Computed values

CsInF4 (P4/mbm) | r2SCAN | ion-clamped dielectric constant: 2.24 | lowest zone-centre optical mode frequency: -37 cm-1 | highest zone-centre phonon wavenumber with the longitudinal-optical (LO) correction: 567 cm-1
K2BeF4 (Pnma) | r²SCAN+rVV10 | lowest zone-centre optical mode frequency: 60 cm-1 | highest zone-centre phonon wavenumber with the longitudinal-optical (LO) correction: 910 cm-1